First-principles data

Within PET-MAD-S 1.6 (machine-learned potential), Cd4Hg3S6Se (space group R3m) is found to have an elastic stiffness constant C<sub>44</sub> of 11.57 GPa, a Hill-averaged Poisson ratio of 0.390, a longitudinal sound speed in the polycrystalline material of 3.521 km/s, a speed of sound (shear waves, polycrystal) of 1.498 km/s and a θ<sub>D</sub> from elastic constants of 169.8 K.

Cs3SO4H (space group P-43m) (on the lattice of Cs3SO4F) was studied in PBEsol, where its elastic stiffness constant C<sub>44</sub> equals 11.32 GPa, its Hill-averaged Poisson ratio equals 0.285, its longitudinal sound speed in the polycrystalline material equals 3.148 km/s, its speed of sound (shear waves, polycrystal) equals 1.727 km/s and its θ<sub>D</sub> from elastic constants equals 202.5 K.

Within MACE-MPA-0 (machine-learned potential), Zr<sub>5</sub>S<sub>8</sub> (space group R-3m) is found to have an elastic stiffness constant C<sub>44</sub> of 39.36 GPa, a Hill-averaged Poisson ratio of 0.257, a longitudinal sound speed in the polycrystalline material of 5.240 km/s, a speed of sound (shear waves, polycrystal) of 2.996 km/s and a θ<sub>D</sub> from elastic constants of 357.5 K.

Rh<sub>8</sub>Fe<sub>2</sub>TiZrMg<sub>4</sub> (space group I4/mmm) was studied in PET-OMat-S (machine-learned potential), where its elastic stiffness constant C<sub>44</sub> equals 78.94 GPa, its Hill-averaged Poisson ratio equals 0.305, its longitudinal sound speed in the polycrystalline material equals 5.479 km/s, its speed of sound (shear waves, polycrystal) equals 2.904 km/s and its θ<sub>D</sub> from elastic constants equals 392.9 K.

Within PET-MAD-S 1.6+D3(BJ) (machine-learned potential), Xe (xenon) (space group P6<sub>3</sub>/mmc) is found to have an elastic stiffness constant C<sub>44</sub> of 2.18 GPa and a Hill-averaged Poisson ratio of 0.241.

Within MACE-MPA-0 (machine-learned potential), Lu2NiAl4Si2 (space group I4/mmm) is found to have an elastic stiffness constant C<sub>44</sub> of 61.41 GPa, a Hill-averaged Poisson ratio of 0.248, a longitudinal sound speed in the polycrystalline material of 5.442 km/s, a speed of sound (shear waves, polycrystal) of 3.151 km/s and a θ<sub>D</sub> from elastic constants of 401.5 K.

Within PET-OMat-S (machine-learned potential), Ni<sub>17</sub>La<sub>2</sub> (space group R-3m) is found to have an elastic stiffness constant C<sub>44</sub> of 61.82 GPa, a Hill-averaged Poisson ratio of 0.301, a longitudinal sound speed in the polycrystalline material of 5.239 km/s, a speed of sound (shear waves, polycrystal) of 2.797 km/s and a θ<sub>D</sub> from elastic constants of 396.2 K.

Within PET-OMAD-S (machine-learned potential), PbZnTa<sub>4</sub>C<sub>2</sub> (space group P-6m2) is found to have an elastic stiffness constant C<sub>44</sub> of 67.96 GPa, a Hill-averaged Poisson ratio of 0.314, a longitudinal sound speed in the polycrystalline material of 4.295 km/s, a speed of sound (shear waves, polycrystal) of 2.236 km/s and a θ<sub>D</sub> from elastic constants of 302.4 K.

Cu2SnSiP4 (space group I-4) was studied in PET-OMAD-S (machine-learned potential), where its elastic stiffness constant C<sub>44</sub> equals 30.09 GPa, its Hill-averaged Poisson ratio equals 0.387, its longitudinal sound speed in the polycrystalline material equals 5.212 km/s, its speed of sound (shear waves, polycrystal) equals 2.238 km/s and its θ<sub>D</sub> from elastic constants equals 282.1 K.

V7InN2 (space group P4/mmm) was studied in MACE-MPA-0 (machine-learned potential), where its elastic stiffness constant C<sub>44</sub> equals 44.98 GPa, its Hill-averaged Poisson ratio equals 0.381, its longitudinal sound speed in the polycrystalline material equals 6.413 km/s, its speed of sound (shear waves, polycrystal) equals 2.813 km/s and its θ<sub>D</sub> from elastic constants equals 405.0 K.

Al<sub>2</sub>Ga<sub>2</sub>NP<sub>3</sub> (space group P3m1) was studied in GFN1-xTB (tight binding), where its elastic stiffness constant C<sub>44</sub> equals 28.57 GPa, its Hill-averaged Poisson ratio equals 0.295, its Vickers hardness predicted by an empirical model equals 5.244 GPa, its longitudinal sound speed in the polycrystalline material equals 6.151 km/s, its speed of sound (shear waves, polycrystal) equals 3.315 km/s and its θ<sub>D</sub> from elastic constants equals 407.8 K.

Within PET-OMat-S (machine-learned potential), NiLiC<sub>2</sub>O<sub>6</sub> (space group R-3) is found to have an elastic stiffness constant C<sub>44</sub> of 20.51 GPa, a Hill-averaged Poisson ratio of 0.234, a longitudinal sound speed in the polycrystalline material of 5.778 km/s, a speed of sound (shear waves, polycrystal) of 3.406 km/s and a θ<sub>D</sub> from elastic constants of 528.4 K.

PtRbF<sub>6</sub> (space group R-3m) was studied in SevenNet-l3i5 (machine-learned potential), where its elastic stiffness constant C<sub>44</sub> equals 2.33 GPa, its Hill-averaged Poisson ratio equals 0.342, its longitudinal sound speed in the polycrystalline material equals 2.039 km/s, its speed of sound (shear waves, polycrystal) equals 0.999 km/s and its θ<sub>D</sub> from elastic constants equals 129.8 K.

Within PET-OMat-S (machine-learned potential), Al<sub>3</sub>CrHg<sub>2</sub>O<sub>8</sub> (space group R-3m) is found to have an elastic stiffness constant C<sub>44</sub> of 41.17 GPa, a Hill-averaged Poisson ratio of 0.354, a longitudinal sound speed in the polycrystalline material of 5.702 km/s, a speed of sound (shear waves, polycrystal) of 2.710 km/s and a θ<sub>D</sub> from elastic constants of 402.7 K.

Nb3Cr3Ge2 (space group R32) was studied in PET-OMat-S (machine-learned potential), where its elastic stiffness constant C<sub>44</sub> equals 79.78 GPa, its Hill-averaged Poisson ratio equals 0.318, its longitudinal sound speed in the polycrystalline material equals 5.931 km/s, its speed of sound (shear waves, polycrystal) equals 3.065 km/s and its θ<sub>D</sub> from elastic constants equals 416.8 K.

Within MACE-MPA-0 (machine-learned potential), CrTa<sub>2</sub>ZrC<sub>4</sub> (space group R3m) is found to have an elastic stiffness constant C<sub>44</sub> of 192.7 GPa, a Hill-averaged Poisson ratio of 0.253, a longitudinal sound speed in the polycrystalline material of 7.173 km/s, a speed of sound (shear waves, polycrystal) of 4.126 km/s and a θ<sub>D</sub> from elastic constants of 616.1 K.